crystal	space group	method	B_0 [GPa]
rhombohedral SrMnF6	R-3, #148	r²SCAN+U	17